At the PBEsol ΔSCF on r2SCAN+rVV10 geometries level, an F atom (bonded to Cl) of intact adsorbed ClF3 on clean m-HfO<sub>2</sub>(-111) (0.76 nm⁻² coverage) (remark: its lab check passed, but had no case like this; at best metastable, as a reacted form is lower; less sure, as electrons probably drifted into a level that the hole pulls down) shows a core-level F 1s binding energy (from the vacuum level of the adsorbate-free surface, calibrated to one measured line) of 689.63 eV.